DFT (r2SCAN) gives WRhPt3 (C2/c) an intensity reflection coefficient at 450 nm of 67 %, an intensity reflection coefficient at 550 nm of 68 %, an intensity reflection coefficient at 633 nm of 67 % and an intensity reflection coefficient at 650 nm of 66 %.